DD-r2SCAN gives the Cu interstitial (Cu(i)) in m-hafnia (N↑ − N↓ equivalent to 1 μB at q = 0 and 0 μB at q = -1) (remark: one charge is never the lowest (negative U); such values missed their lab check) a Franck–Condon shift dFC in charge state 0, from the geometry of charge state -1 of 1.03 eV, a S (q = 0, from the q = -1 geometry) of 28, an effective phonon energy at charge 0, 0/-1 configuration coordinate of 30 meV, a Franck–Condon shift dFC in charge state -1, from the geometry of charge state 0 of 0.99 eV, a S (q = -1, from the q = 0 geometry) of 26 and an effective phonon energy at charge -1, 0/-1 configuration coordinate of 31 meV.

DD-r2SCAN gives the Ge–H complex (Ge(Ga)–H(i)) in wurtzite gallium nitride (space group P6_3mc) (net magnetization 0 μB (q = +2), 1 μB (q = +1), metastable geometry for q = +2) (remark: one charge is never the lowest (negative U); the pair isn't bound at some charges; from an extrapolated curve; such values missed their lab check) a Franck–Condon shift dFC in charge state +1, from the geometry of charge state +2 of 1.91 eV and a S (q = +1, from the q = +2 geometry) of 61.

DD-r2SCAN gives the C interstitial (C(i)) in beta-silicon nitride (N↑ − N↓ equivalent to 0 μB at q = +4 and 1 μB at q = +3) (remark: an unsure charge correction; such values missed their lab check) a Franck–Condon shift dFC in charge state +4, from the geometry of charge state +3 of 1.53 eV, a S (q = +4, from the q = +3 geometry) of 19, an effective phonon energy at charge +4, +4/+3 configuration coordinate of 78 meV, a Franck–Condon shift dFC in charge state +3, from the geometry of charge state +4 of 1.27 eV, a S (q = +3, from the q = +4 geometry) of 16 and an effective phonon energy at charge +3, +4/+3 configuration coordinate of 74 meV.

HSE06 predicts that As on Si's site next to interstitial H in α-quartz SiO2 (space group P3221) (net spin 0 μB at charge +2 and 1 μB at charge +1) (remark: it has rearranged away from the named sites; one charge is never the lowest (negative U); the pair isn't bound at some charges; such values missed their lab check) has a Franck–Condon shift dFC in charge state +2, from the geometry of charge state +1 of 3.35 eV and a Franck–Condon shift dFC in charge state +1, from the geometry of charge state +2 of 3.09 eV.

HSE06 predicts that Ni on Si's site in diamond cubic Si (space group Fd-3m) (net spin 0 μB at charge 0 and 1 μB at charge -1) (remark: the spin is unsure; such values missed their lab check) has a Franck–Condon shift dFC in charge state 0, from the geometry of charge state -1 of 0.15 eV, a S (q = 0, from the q = -1 geometry) of 8.5, an effective phonon energy at charge 0, 0/-1 configuration coordinate of 17 meV, a Franck–Condon shift dFC in charge state -1, from the geometry of charge state 0 of 0.19 eV, a S (q = -1, from the q = 0 geometry) of 13 and an effective phonon energy at charge -1, 0/-1 configuration coordinate of 15 meV.